Crystal	Space group	Method	Calculated electronic band gap [eV]
Y4AlGaSi4	C2/m, #12	LDA	0.00